DFT results

* HfO2 (Pca21), F on O's site next to Si on Hf's site, charge 0, spin 1/2, on the O site with 3 Hf at a mean 2.10 Å, about C1 symmetry, nucleus: Si with 3 O at 1.69 to 1.72 Å, part of the defect and with the most spin: PBEsol on HSE06 geometries (remark: this charge is never the stable one; the electron may be partly the host's own) spin-up minus spin-down electron count in the atom's Voronoi cell 0.556 electrons